When orthorhombic Pb23HgO24 (#38) is calculated with r2SCAN+rVV10, the mean atomic volume is 19.8 Å3/atom.